We ran r2SCAN+rVV10//rev-vdW-DF2 on Al9 Ir2 [P2_1/c, monoclinic] and found that its formation enthalpy at 298 K including harmonic vibrational contributions is -0.529 eV per atom.

We ran r2SCAN+rVV10 on the reaction H(g) + SiH2Cl* → SiH2* + HCl(g) (abstraction by a radical) at a surface C atom on 4H-SiC(000-1) slab with the remaining surface sites capped by H atoms (a neighbouring C bears H, 0.98 nm² cell) (remark: charges from the smooth valence density) and found that its q_Bader(reacting Si) at the TS is 2.36 e, its q_Bader(reacting Cl) at the TS is -0.53 e and its q_Bader(reacting H) at the TS is 0.08 e.

We ran r2SCAN+rVV10//rev-vdW-DF2 on the overall reaction MoBr4(g) + 4 SiH3CH3(g) = MoSi2(s) + 2 SiBr2(g) + 6 H2(g) + 4 CH3(g) (remark: this method missed its lab check, putting depositions too far uphill) and found that its electronic reaction energy ΔEr is 7.85 eV, its free energy of reaction, ΔGr, at 200 °C and a partial pressure of 1 bar for each gas is 2.98 eV, its free energy of reaction, ΔGr, at 300 °C and a partial pressure of 1 bar for each gas is 2.11 eV and its free energy of reaction, ΔGr, at 400 °C and a partial pressure of 1 bar for each gas is 1.24 eV.

When the aqueous conversion of [Y(C6H4O2)(H2O)7]⁺ (capped square antiprismatic, singlet, ligand bound by 2 phenolic O) to [Y(C6H4O2)(H2O)5]⁺ (pentagonal bipyramidal, singlet, ligand bound by 2 phenolic O) (balanced by liquid water; ligand, in any protonation state: catecholate) is calculated with PBE0-D3(BJ)/SMD//B3LYP-D4 with no outer waters (remark: not checked against measurements), the standard Gibbs energy difference (products − reactants) at 25 °C is -21.1 kJ mol⁻¹.

We ran RPBE//rev-vdW-DF2 on dissociation of adsorbed C2H2 into 2 adsorbed CH on Ru(10-11) (remark: not checked against measurements) and found that its reaction energy relative to isolated adsorbed species, without coadsorbate interactions is -1.13 eV.

We ran RPBE at r2SCAN's lattice on Ti on Hf's site next to interstitial O in monoclinic HfO2 [P21/c] (charge +2, C1 symmetry) and found that its average distance between the defect O atom and 2 neighboring O atoms is 1.487 Å.

We ran PBE0-D3(BJ)//ωB97X-D3(BJ) on the reactant complex of the gas-phase ligand exchange MoOF4 + Al(CH3)3 → MoO(CH3)F3 + Al(CH3)2F (singlet) (remark: not checked against measurements) and found that its H(298 K) − ΣH(free reactants, 298 K) is -23.0 kJ mol⁻¹.

When gaseous NF (name: nitrogen monofluoride) is calculated with PBE0-D3(BJ)//ωB97X-D3(BJ) (remark: not checked against measurements), the VIE is 12.89 eV, the adiabatic ionization energy is 12.38 eV, the adiabatic electron affinity is 0.09 eV and the E(neutral) − E(anion) at the anion's equilibrium geometry is 0.51 eV.

We ran ωB97M-V/SMD//B3LYP-D4 on the aqueous cleavage of the Ga-O bond of Ga(OH)2(H2O)-OZn(OH)(H2O)2 (a cluster model of an oxide of In, Ga, Zn or Sn, such as IGZO or ITO) by HF (3 further explicit waters, etchant at 1 mol/L, a path on which the metal first binds the new group) (remark: this method missed its lab check; includes the metal's uptake of water; the metal may hold too few waters; forms with a further bridge, which can be much lower, were left out) and found that its relative Gibbs energy of the pre-reactive complex (25 °C, separated reactants as zero) is -22.2 kJ mol⁻¹, its ΔG‡(TS1) vs. separated reactants (Ga–F formation, 25 °C) is 2.8 kJ mol⁻¹, its Gibbs free energy change from the separated reactants to the bond-intact intermediate bearing a new non-water ligand on the metal center at 25 °C is -20.2 kJ mol⁻¹, its G_rel(TS2) at 25 °C (Ga–O bond rupture, isolated reactants = 0) is 2.4 kJ mol⁻¹ and its G(product complex) − G(separated reactants) at 25 °C is -14.4 kJ mol⁻¹.

We ran DFT-LDA on polar Pca2₁ HfO2 with cation-site fractions of 12.5% Y and 12.5% Ta (stress-free, one quasi-random Hf24Y4Ta4O64 cell, uniform polarization reversal with oxygen crossing the cation planes, through Pbcm) (remark: the same calculation in r2SCAN+rVV10 missed its lab check; real films switch at far lower fields) and found that its intrinsic coercive field from the maximum slope of the switching path, forward is 18.3 MV/cm and its backward intrinsic coercive field (maximum-slope estimate from the switching path) is 19.4 MV/cm.

When a perovskite cell of 8 CaTiO3 units with co-substitution of 6 Ca by La and 6 Ti by Al (one quasi-random cell, stress-free, space group Amm2, pseudocubic axes a ≤ b ≤ c, single domain at 0 K and fixed strain) is calculated with r2SCAN+rVV10 with PBEsol's Born charges and ε∞ (remark: this method missed its lab check; r2SCAN+rVV10 overestimates undoped CaTiO3's permittivity), the average total (electronic + ionic) dielectric constant is 32.1, the a-axis static dielectric constant is 36.9, the total (electronic + ionic) dielectric constant along b is 29.7 and the zero-frequency relative permittivity for E ∥ c is 29.7.

When the product complex of the gas-phase reaction Mo(N(CH3)2)4 + HOSiH2OSiH2OH → Mo(OSiH2OSiH2OH)(N(CH3)2)3 + HN(CH3)2 (singlet; second reactant: a molecular model of a pair of neighbouring silanols; surface modeled: silica) is calculated with PW6B95-D3(BJ)//ωB97X-D3(BJ) (remark: not checked against measurements), the H(298 K) − ΣH(free reactants, 298 K) is -100.4 kJ mol⁻¹.